Calculated properties

Crystal	Space group	Case	Method	Remark	Result
Ta2CSeS	P3m1	-	r2SCAN+rVV10	-	C<sub>14</sub> 0.2 GPa
Sr<sub>2</sub>TaN<sub>3</sub>	No. 15	point defect W<sub>Ta</sub>, at the defect's most favorable μ limit	r2SCAN with HSE06 band edges	-	E<sub>form</sub> at the VBM (q = 0) 0.54 eV
ScHf<sub>2</sub>Co<sub>3</sub>	No. 123	-	r2SCAN+SOC	-	anisotropy constant K 1.33 MJ/m³; magnetic anisotropy energy (MAE) 0.26 meV per magnetic atom; anisotropy field 13 T
La<sub>3</sub>Ir<sub>2</sub>O	No. 15	193Ir Mössbauer spectrum	r2SCAN	-	Mössbauer quadrupole splitting of iridium -5.17 mm/s; electric field gradient V<sub>zz</sub> at Ir -33.2 ×10²¹ V/m²; electric field gradient asymmetry η at the iridium nucleus 0.26
BaCaGa	No. 107	-	r2SCAN	-	electric field gradient V<sub>zz</sub> at Ga -4.46 ×10²¹ V/m²; electric field gradient asymmetry η at the gallium nucleus 0.01; absolute value of eQV_zz/h at the gallium nucleus 18.4 MHz; position of the highest-frequency peak in the gallium NQR spectrum 9.22 MHz
YAuTe<sub>2</sub>	No. 38	-	r2SCAN+rVV10	-	electric field gradient V<sub>zz</sub> at Au 2.19 ×10²¹ V/m²; electric field gradient asymmetry η at the gold nucleus 0.39; absolute value of eQV_zz/h at the gold nucleus 29.0 MHz; position of the highest-frequency peak in the gold NQR spectrum 14.9 MHz
AuAlSe<sub>2</sub>	No. 84	-	r2SCAN+rVV10	-	electric field gradient V<sub>zz</sub> at Au -49.0 ×10²¹ V/m²; electric field gradient asymmetry η at the gold nucleus 0.19; absolute value of eQV_zz/h at the gold nucleus 648 MHz; position of the highest-frequency peak in the gold NQR spectrum 326 MHz
Ta<sub>2</sub>Ru<sub>3</sub>Sn	No. 47	-	r2SCAN	-	magnetic moment 0.0 μB/atom
pertechnetyl fluoride (TcO<sub>3</sub>F)	No. 14	300 K	r2SCAN+rVV10	-	k<sub>L</sub> (no isotope scattering) 1.8 W m-1 K-1; mode-heat-capacity-weighted average anharmonic linewidth as a percentage of frequency 2.6
Pb-terminated PbTiO<sub>3</sub> (100)–Pb (111) interface	-	-	r2SCAN+rVV10	-	interlayer distance at the interface 3.10 Å
beta-barium hydroxide	-	mobile holes (h⁺)	r2SCAN+SOC	The holes are so heavy that they may hop rather than move in bands, which the calculation assumes	Seebeck coefficient (1e+21 cm⁻³ doping, 300 K) 109 μV/K
MnNi<sub>6</sub>Ir	No. 123	-	r2SCAN+SOC	-	Mn orbital moment for magnetization along the c axis 0.012 Bohr magnetons; Ir orbital moment for magnetization along the c axis 0.230 Bohr magnetons; orbital magnetic moment of manganese with spins along the a axis 0.020 Bohr magnetons; orbital magnetic moment of iridium with spins along the a axis 0.232 Bohr magnetons
Cu4Au4Zn	I4/mmm	197Au Mössbauer spectrum	r2SCAN	-	Mössbauer quadrupole splitting of gold 0.31 mm/s; electric field gradient V<sub>zz</sub> at Au 2.71 ×10²¹ V/m²; electric field gradient asymmetry η at the gold nucleus 0.70
AgGeSbO<sub>5</sub>	No. 15	point defect Al<sub>Ge</sub>, at the defect's most favorable μ limit	r2SCAN with HSE06 band edges	further charges may be stable	defect formation energy at mid-gap 1.27 eV
BaFeRhO<sub>6</sub>	No. 149	-	r2SCAN+U	-	rms displacement of O along c at 298 K 0.106 Å; u<sub>rms</sub>,⊥c(O, 298 K) 0.097 Å
TiRhAu<sub>2</sub>	No. 129	-	r2SCAN	-	electric field gradient V<sub>zz</sub> at Rh -0.32 ×10²¹ V/m²
La<sub>0.5</sub>Y<sub>0.5</sub>Ga<sub>0.5</sub>Lu<sub>0.5</sub>O<sub>3</sub>/LaAl<sub>0.5</sub>Sc<sub>0.5</sub>O<sub>3</sub> grown on Ca<sub>0.5</sub>Pb<sub>0.5</sub>Sn<sub>0.5</sub>Ti<sub>0.5</sub>O<sub>3</sub>(001)	-	-	a dielectric-dependent hybrid+SOC	the hole barrier from the first layer into the second missed its lab check	valence-band edge of La<sub>0.5</sub>Y<sub>0.5</sub>Ga<sub>0.5</sub>Lu<sub>0.5</sub>O<sub>3</sub> above that of LaAl<sub>0.5</sub>Sc<sub>0.5</sub>O<sub>3</sub> 0.081 eV
MgHgSn<sub>2</sub>As<sub>4</sub>	No. 82	-	r2SCAN+rVV10	-	absolute value of eQV_zz/h at the mercury nucleus 27.6 MHz; position of the highest-frequency peak in the mercury NQR spectrum 13.8 MHz
Ba<sub>4</sub>Ti<sub>3</sub>O<sub>10</sub>	No. 42	point defect F<sub>O</sub>, Wyckoff 8c, x = 0, y = 0.2, z = 0.52	r2SCAN with HSE06 band edges	further charges may be stable	transition level ε(0/+1) measured down from the CBM 0.38 eV
Ti4MoCu	P4/mmm	-	r2SCAN	-	T<sub>C</sub> 21 K; mean-field estimate of the ordering temperature 36 K; T<sub>CW</sub> 36 K
LiScSiO4	Pnma	at 300 K	r2SCAN	-	percent of heat-carrying phonon scattering due to four-phonon processes 8
KLiCuF6	C2/m	-	r2SCAN	-	density of states effective mass for electrons 9.8 m0; effective density of states in the conduction band at 300 K 7.7e+20 cm⁻³; spacing of the two lowest conduction bands in the spin channel of the CBM 0.11 eV; effective mass of a hole (m*<sub>h</sub>) 31 m0; hole DOS effective mass 20 m0; effective density of states in the valence band at 300 K 2.3e+21 cm⁻³
CeAc<sub>2</sub>CuS<sub>5</sub>	No. 36	-	r2SCAN	-	5d-projected electron count per Ce site in the occupied bands 1.8; 4f-projected electron count per Ce site in the occupied bands 1.2; band center ε_4f − E<sub>F</sub> of occupied Ce states -0.31 eV; 3d-projected electron count per Cu site in the occupied bands 9.7; band center ε_3d − E<sub>F</sub> of occupied Cu states -2.34 eV; 6d-projected electron count per Ac site in the occupied bands 1.8
zinc telluride (ZnTe)	No. 186	mobile holes (h⁺)	HSE06+SOC	-	Seebeck coefficient (1e+18 cm⁻³ doping, 300 K) 449 μV/K; Seebeck coefficient (1e+19 cm⁻³ doping, 300 K) 255 μV/K; Seebeck coefficient (1e+20 cm⁻³ doping, 300 K) 92 μV/K
Ti<sub>4</sub>Mn<sub>3</sub>Cu	No. 47	-	r2SCAN+SOC	-	anisotropy constant K 0.085 MJ/m³; magnetic anisotropy energy (MAE) 0.020 meV per magnetic atom; anisotropy field 0.66 T; magnetic hardness parameter 1.02; theoretical maximum energy product 20 kJ/m³
SrAuZn2Si	Imm2	197Au Mössbauer spectrum	r2SCAN	-	Mössbauer quadrupole splitting of gold 1.73 mm/s; electric field gradient V<sub>zz</sub> at Au 14.3 ×10²¹ V/m²; electric field gradient asymmetry η at the gold nucleus 0.96
Hf<sub>3</sub>Ir<sub>3</sub>GaGe<sub>2</sub>	No. 189	-	r2SCAN	-	absolute value of eQV_zz/h at the iridium nucleus 129 MHz; position of the highest-frequency peak in the iridium NQR spectrum 65.2 MHz
TiHg<sub>2</sub>Cd	No. 123	-	r2SCAN	-	T<sub>C</sub> 92 K; mean-field estimate of the ordering temperature 110 K; T<sub>CW</sub> 110 K; magnon band width 126 meV
BaFe(BO3)2	P-1	-	r2SCAN+U shifted to the HSE06 gap	-	direct contribution to the absorption coefficient at 589 nm 37 per μm
NbVIrPt	No. 47	193Ir Mössbauer spectrum	r2SCAN	-	Mössbauer quadrupole splitting of iridium -0.72 mm/s; electric field gradient V<sub>zz</sub> at Ir -4.69 ×10²¹ V/m²; electric field gradient asymmetry η at the iridium nucleus 0.02
AgCu<sub>2</sub>MnS<sub>4</sub>	No. 121	-	r2SCAN+SOC	-	anisotropy constant K -0.037 MJ/m³; magnetic anisotropy energy (MAE) -0.035 meV per magnetic atom
zircon-type bismuth vanadate	-	point defect Va<sub>O</sub>	DD-RSH-CAM	further charges may be stable	transition level ε(0/+1) measured down from the CBM 0.19 eV